Computed values

- BaFeAl3 (Pm-3m), Cu substituting for Fe, 1 in 7: r2SCAN substitutional energy 0.91 eV
- IrFeCaP2 (I-4m2, #119): PBEsol DOS within ~0.4 eV of E_F 0.441 states/eV per atom
- Fe2MnSi (Fm-3m, #225), In_Si center, 1 of 8 replaced: r2SCAN (remark: doubtful: the run may have ended in a false, metastable or unconverged electronic or spin state) DOS within ~0.4 eV of E_F 0.929 states/eV per atom, spin polarisation in the vicinity of the Fermi level -29.44 %, total spin magnetic moment of the cell 49.59 Bohr magnetons, maximum local spin moment 2.685 Bohr magnetons
- Mo3W2S6Se4 (Cm, #8): GFN1-xTB (tight binding) cell volume per atom 18.0 Å³ per atom
- V2MoAu (P4/mmm): r2SCAN+D3(BJ)+SOC theoretical bandgap energy 0.00 eV
- (101)-oriented Al3ZnRu2 surface (P4/mmm, #123), 8.7 Å thick: HISS+SOC theoretical bandgap energy 0.00 eV
- Sr2ScPt4Zn3 (P-4m2), neutral Zn-on-Sc antisite, 40-atom cell: HISS DOS within ~0.4 eV of E_F 0.295 states/eV per atom
- Zn2HgSSe2 (P3m1, #156), Li_Hg center, 1 of 4 replaced: AM05 (remark: doubtful: the moment doesn't fit the electron count, so bands are partly filled on this k-mesh) total spin magnetic moment of the cell 0.555 Bohr magnetons, maximum local spin moment 0.105 Bohr magnetons